compound	symmetry	theory	formation energy [eV per atom]
tetragonal Y2Sc2InN5	I4/mmm	PET-OMAD-S (machine-learned potential)	-1.49